{"formula": "Pt7Ni5", "sg": "Pmm2", "case": "-2% biaxial strain in the (010) plane", "xc": "r2SCAN", "net magnetic moment μ [μB/atom]": 0.55}
{"formula": "VPt3Se6Te2", "sg": "P3m1", "case": "+2% uniaxial strain along [11-20]", "xc": "LDA", "net magnetic moment μ [μB/atom]": 0.13}
{"formula": "BaCrMoO6", "sg": "Cm", "xc": "PBEsol", "net magnetic moment μ [μB/atom]": 0.22}
{"formula": "CrAl3", "sg": "I4/mmm", "case": "+2% uniaxial strain along [001], other dimensions held", "xc": "HSE06", "remark": "not the ground state", "net magnetic moment μ [μB/atom]": 0.68}
{"formula": "YMn2Co2", "sg": "I4/mmm", "case": "+1% biaxial strain in (110), no Poisson relaxation", "xc": "r2SCAN", "remark": "doubtful", "net magnetic moment μ [μB/atom]": 0.00}
{"formula": "Hf2TiIrO8", "sg": "C2/m", "xc": "vdW-DF2", "net magnetic moment μ [μB/atom]": 0.08}
{"formula": "NiPS3", "sg": "C2/m", "case": "+3% strain along [100], no Poisson relaxation", "xc": "rev-vdW-DF2", "net magnetic moment μ [μB/atom]": 0.00}
{"formula": "NbMoF6", "sg": "P4/mmm", "xc": "r2SCAN", "net magnetic moment μ [μB/atom]": 0.12}